Calculated properties

compound & symmetry & method & remark & ΔH_mix from the Fm-3m end members Al and Ag [meV per atom] \\
\hline
AlAg3 & Pm-3m & DFT (r2SCAN) & doubtful: it includes the strain energy of another functional's geometry & -22.19 \\